Computed values

[LAK on r²SCAN geometries] a-InGaZnO4 model prepared by cooling at 270 K/ps, H atom (neighbours Ga at 1.63 Å (which has 3 O), Zn at 1.88 Å (3 O); nearest O at 2.71 and 2.74 Å) at an O vacancy holding two H (charge 0; as two H on metals; the missing O was bonded to 2 Ga and 1 Zn; nearest metals Zn at 1.8 Å, Ga at 2.0 Å, Ga at 2.2 Å, In at 3.6 Å and Zn at 3.7 Å) (remark: such values missed their lab check, which had only other elements; a learned potential made the glass; includes a lasting rearrangement of the glass): ²H quadrupolar coupling constant (C_Q) = 0.071 MHz, electric field gradient asymmetry parameter = 0.32